| Formula | Symmetry | Theory | Total DOS at the Fermi energy calculated with SOC [per eV per atom] |
|---|---|---|---|
| Bi2SnCd | I-42d | r²SCAN+rVV10 | 0.12 |